Simulation summary

Within r2SCAN meta-GGA, Ta2FeCoRh2Zn2 (space group P-4m2) is found to have a CIE L* of 77, a redness (a*) of 0.00, a colour coordinate b* of 1 and a CIELAB chroma C* of 1.
the Ni-Cu compound Ni₃Cu (space group I4/mmm, tetragonal) was studied in r2SCAN meta-GGA, where its imaginary dielectric function ε2 (interband only) at 0.5 eV equals 92, its imaginary dielectric function ε2 (interband only) at 0.75 eV equals 67, its imaginary dielectric function ε2 (interband only) at 1 eV equals 43, its imaginary dielectric function ε2 (interband only) at 1.25 eV equals 33, its imaginary dielectric function ε2 (interband only) at 1.5 eV equals 27 and its imaginary dielectric function ε2 (interband only) at 2 eV equals 17.